[r2SCAN-D4//ωB97X-D3(BJ)] PtCl2(CO)2·HN(CH3)2 adduct preceding gas-phase protolysis to Pt(N(CH3)2)Cl(CO)2 and HCl, total electron spin 0 (remark: not checked against measurements): enthalpy at 298 K relative to the separated reactants = -31.9 kJ/mol
[ωB97M-V//ωB97X-D3(BJ)] product-side complex on the gas-phase pathway from SiCl3(CH2CH2CH3) + Si(OH)(OSiH3)3 to SiCl2(OH)(CH2CH2CH3) + SiCl(OSiH3)3, singlet; second reactant: a molecular model of a lone silanol; surface modeled: silica (remark: not checked against measurements): enthalpy at 298 K relative to the separated reactants = -34.4 kJ/mol
[ωB97M-V//ωB97X-D3(BJ)] reaction intermediate of MoO2I2 + BH3 → MoH(O)2I + BH2I (ligand exchange, gas phase), S = 0, new bonds formed and old bonds not yet broken (remark: not checked against measurements): enthalpy at 298 K relative to the separated reactants = -51.8 kJ/mol
[PBE0-D3(BJ)//ωB97X-D3(BJ)] gas-phase SiH(CH3)3···AlH3 adduct formed prior to ligand exchange to SiH2(CH3)2 and AlH2(CH3), total electron spin 0 (remark: not checked against measurements): enthalpy at 298 K relative to the separated reactants = -46.5 kJ/mol
[PBE0-D3(BJ)//ωB97X-D3(BJ)] precursor complex for gas-phase conversion of MoO2Cl2 and C6H5OH into MoO2(OC6H5)Cl and HCl, singlet; second reactant: a molecular model of a phenolic hydroxyl; surface modeled: an oxidised carbon mask, or a resist (remark: not checked against measurements): enthalpy at 298 K relative to the separated reactants = -28.5 kJ/mol
[PBE0-D3(BJ)//ωB97X-D3(BJ)] product complex of the gas-phase reaction Hf(CH3O)(MeCp)2(CH3) + C6H5OH → Hf(OC6H5)(MeCp)2(CH3) + CH3OH, singlet; second reactant: a molecular model of a phenolic hydroxyl; surface modeled: an oxidised carbon mask, or a resist (remark: not checked against measurements): enthalpy at 298 K relative to the separated reactants = -45.1 kJ/mol
[PW6B95-D3(BJ)//ωB97X-D3(BJ)] the product complex of the gas-phase protolysis Co(tmeda)Cl2 + HI → Co(tmeda)ClI + HCl, quartet; tmeda: tetramethylethylenediamine (remark: not checked against measurements): enthalpy at 298 K relative to the separated reactants = -47.5 kJ/mol
[PW6B95-D3(BJ)//ωB97X-D3(BJ)] reactant complex of the gas-phase abstraction Cu(dmap)2 + H → Cu(CH3N(CH3)CHCH(CH3)O)(dmap) + H2, singlet; dmap: 1-dimethylamino-2-propoxide (remark: not checked against measurements): enthalpy at 298 K relative to the separated reactants = -67.5 kJ/mol
[r2SCAN-D4//ωB97X-D3(BJ)] reactant complex of the gas-phase abstraction Ru(EtCp)2 + OH → Ru(cyclo[C(CHCH3)CHCHCHCH])(EtCp) + H2O, S = 1/2 (remark: not checked against measurements): enthalpy at 298 K relative to the separated reactants = -25.2 kJ/mol
[r2SCAN-D4//ωB97X-D3(BJ)] the reactant complex of the gas-phase ligand exchange GaF3 + Zn(C2H5)2 → Ga(C2H5)F2 + Zn(C2H5)F, singlet (remark: not checked against measurements): enthalpy at 298 K relative to the separated reactants = -59.3 kJ/mol
[PW6B95-D3(BJ)//ωB97X-D3(BJ)] an intermediate of the gas-phase silylation WH2Cp2 + SiH4 → WH2(SiH3)Cp + CpH, singlet, whose only reacting bonds are the old W-C and the new W-Si (remark: not checked against measurements; strong spin-orbit coupling is left out): enthalpy at 298 K relative to the separated reactants = 88.3 kJ/mol
[PW6B95-D3(BJ)//ωB97X-D3(BJ)] product complex of the gas-phase reaction Ru(cyclo[CHCHCHCHN])(EtCp) + SiH(NH2)3 → RuH(cyclo[CHCHCHCHN]) + Si(NH2)3(cyclo[C(CH2CH3)CHCHCHCH]), singlet; second reactant: a molecular model of a hydride on nitride; surface modeled: silicon nitride (remark: not checked against measurements): enthalpy at 298 K relative to the separated reactants = 101.8 kJ/mol